DFT (r2SCAN) gives orthorhombic Pd<sub>8</sub>HfSb<sub>2</sub> [Immm, #71] an unscreened plasma energy of the conduction electrons of 2.87 eV, a minimum unscreened plasma energy over polarizations of 2.25 eV, a quasi-static Q<sub>LSPR</sub> (−ε<sub>1</sub>/ε<sub>2</sub>) at 633 nm of 0.05, an opaque-surface solar absorptance α<sub>sol</sub> of 42 %, a visible light transmission (VLT) through a 10 nm film of 23 % and a spectral extent of optical hyperbolicity of 0.00 eV.
DFT (r2SCAN) predicts that orthorhombic IrHf<sub>3</sub>C [Cmcm, #63] has an unscreened plasma energy of the conduction electrons of 2.72 eV, a minimum unscreened plasma energy over polarizations of 1.93 eV, an energy of the lowest plasmon mode of 16.11 eV, a quasi-static Q<sub>LSPR</sub> (−ε<sub>1</sub>/ε<sub>2</sub>) at 633 nm of 0.01, an opaque-surface solar absorptance α<sub>sol</sub> of 45 % and a visible light transmission (VLT) through a 10 nm film of 27 %.
DFT (r2SCAN) predicts that Mg4Ag2Ga3 [C2/m] has an unscreened plasma energy of the conduction electrons of 6.32 eV, a minimum unscreened plasma energy over polarizations of 5.71 eV, an energy of the lowest plasmon mode of 12.49 eV, a quasi-static Q<sub>LSPR</sub> (−ε<sub>1</sub>/ε<sub>2</sub>) at 633 nm of 0.77, an opaque-surface solar absorptance α<sub>sol</sub> of 20 % and a visible light transmission (VLT) through a 10 nm film of 13 %.
DFT (r2SCAN) gives tetragonal AgPt<sub>5</sub> [P4/mmm, #123] an unscreened plasma energy of the conduction electrons of 6.16 eV, a minimum unscreened plasma energy over polarizations of 4.60 eV, a quasi-static Q<sub>LSPR</sub> (−ε<sub>1</sub>/ε<sub>2</sub>) at 633 nm of 0.96, an opaque-surface solar absorptance α<sub>sol</sub> of 23 %, a visible light transmission (VLT) through a 10 nm film of 20 % and a spectral extent of optical hyperbolicity of 0.00 eV.
DFT (r2SCAN) predicts that Y5Cu2Bi [I4/mcm] has an unscreened plasma energy of the conduction electrons of 2.12 eV, a minimum unscreened plasma energy over polarizations of 1.98 eV, an energy of the lowest plasmon mode of 13.06 eV, a quasi-static Q<sub>LSPR</sub> (−ε<sub>1</sub>/ε<sub>2</sub>) at 633 nm of 0.35, an opaque-surface solar absorptance α<sub>sol</sub> of 47 % and a visible light transmission (VLT) through a 10 nm film of 45 %.
DFT (r2SCAN) predicts that hexagonal PbPdEr [P-62m, #189] has an unscreened plasma energy of the conduction electrons of 3.22 eV, a minimum unscreened plasma energy over polarizations of 1.78 eV, an energy of the lowest plasmon mode of 13.34 eV, a quasi-static Q<sub>LSPR</sub> (−ε<sub>1</sub>/ε<sub>2</sub>) at 633 nm of 0.02, an opaque-surface solar absorptance α<sub>sol</sub> of 43 % and a visible light transmission (VLT) through a 10 nm film of 26 %.
DFT (r2SCAN) predicts that YGa2Si [P4/mmm] has an unscreened plasma energy of the conduction electrons of 7.51 eV, a minimum unscreened plasma energy over polarizations of 7.37 eV, an energy of the lowest plasmon mode of 14.90 eV, a quasi-static Q<sub>LSPR</sub> (−ε<sub>1</sub>/ε<sub>2</sub>) at 633 nm of 0.47, an opaque-surface solar absorptance α<sub>sol</sub> of 24 % and a visible light transmission (VLT) through a 10 nm film of 15 %.
DFT (r2SCAN) predicts that monoclinic GaNi<sub>2</sub>Mg<sub>2</sub> [C2/c, #15] has an unscreened plasma energy of the conduction electrons of 3.95 eV, a minimum unscreened plasma energy over polarizations of 3.08 eV, an energy of the lowest plasmon mode of 14.02 eV, a quasi-static Q<sub>LSPR</sub> (−ε<sub>1</sub>/ε<sub>2</sub>) at 633 nm of 0.37, an opaque-surface solar absorptance α<sub>sol</sub> of 37 % and a visible light transmission (VLT) through a 10 nm film of 27 %.